Calculations on the reaction AlCl(OH$_2$)(g) + e⁻ → AlCl⁺(g) + H$_2$O(g) + 2e⁻ with CCSD(T)//ωB97X-D3(BJ) (remark: not checked against measurements) yield a 0 K thermochemical limit for the reaction of 9.52 eV.

Calculations on the GeH$_2$⁻ + GeH$_3$⁺ ion-pair channel of gas-phase GeH$_2$(GeH$_3$) under electron impact with B2GP-PLYP-D3(BJ)//ωB97X-D3(BJ) (remark: not checked against measurements) yield a 0 K thermochemical limit for the reaction of 8.88 eV.

Calculations on the gas-phase dissociative ionization e⁻ + Sn(OH)(dmap) → Sn(OH) + dmap⁺ (rearranged) + 2 e⁻ (dmap: 1-dimethylamino-2-propoxo) with ωB97M-V//ωB97X-D3(BJ) (remark: not checked against measurements) yield a 0 K thermochemical limit for the reaction of 8.95 eV.

Calculations on the gas-phase dissociative ionization e⁻ + GeMe(NMe2) → GeMe⁺ + NMe2 + 2 e⁻ with B2GP-PLYP-D3(BJ)//ωB97X-D3(BJ) (remark: not checked against measurements) yield a 0 K thermochemical limit for the reaction of 10.31 eV.